Calculated properties

Calculations on a Zn atom (bonded to 4 O at 1.92 to 2.03 Å) in a-Ga-Zn-O (cation ratio Ga:Zn = 1:2) (pristine, quenched model 4) with r2SCAN meta-GGA (remark: such values missed their lab check; a learned potential made the glass; the sign means little, as η is near 1) yield a ⁶⁷Zn quadrupole coupling C_Q (eQV_zz/h) of 16.9 MHz and a η$_{Q}$ of 0.94.